Computed values

Formula, Symmetry, Case, Functional, Mean-field Curie temperature from disordered local moments [K]
orthorhombic Fe4MnSi3, "Amm2, No. 38", transition: Curie, r2SCAN disordered spins, 850